Simulation summary

GaBa$_3$Sb$_3$ (Pnma), Sb-121 Mossbauer data
functional: r2SCAN+rVV10
mean isomer shift against InSb: 0.77 mm/s

Rh$_4$Sr$_2$Sb$_3$ (Cmce), Sb-121 Mossbauer data
functional: r²SCAN
mean isomer shift against InSb: 1.45 mm/s

Ag$_4$Sr$_2$GeSb$_3$ (P$\bar{4}$m2), Sb-121 Mossbauer data
functional: r2SCAN+rVV10
mean isomer shift against InSb: 0.76 mm/s

Pt$_4$Sr$_2$Sb$_3$As (P$\bar{4}$m2), Sb-121 Mossbauer data
functional: r²SCAN
mean isomer shift against InSb: 1.16 mm/s

Sr$_5$Sb$_4$ (Cmce), Sb-121 Mossbauer data
functional: r2SCAN+rVV10
mean isomer shift against InSb: 1.11 mm/s

Sm$_2$KSb$_3$Se$_8$ (Pnma), Sb-121 Mossbauer data
functional: r2SCAN+rVV10
mean isomer shift against InSb: -6.49 mm/s

Cu$_3$RhBa$_2$Sb$_4$ (P$\bar{4}$m2), Sb-121 Mossbauer data
functional: r²SCAN
mean isomer shift against InSb: 0.16 mm/s

tetragonal PrNi2Sb2 (P4/nmm, tetragonal), 121Sb Mössbauer effect
functional: r²SCAN
mean isomer shift against InSb: 1.27 mm/s